Simulation summary

1. trigonal Ga1 N2 Y1 (P3m1): hybrid DFT (HSE06) calculated min. direct gap 2.356 eV